formula & system & theory & remark & ¹⁷O quadrupole coupling constant (C_Q) [MHz] \\
\hline
low-density a-InGaZnO$_{4}$ model with ρ = 5.53 g·cm⁻³ & O atom (bonded to 1 In, 1 Ga and 2 Zn; 3.02 Å from the defect) at an O vacancy (charge 0; the missing O was bonded to 1 Ga and 3 Zn; nearest metals Zn at 1.7 Å, Ga at 1.8 Å, Zn at 2.2 Å, Zn at 3.3 Å and Zn at 3.5 Å) & HSE06 on r²SCAN geometries & such values missed their lab check; a learned potential made the glass & -1.39 \\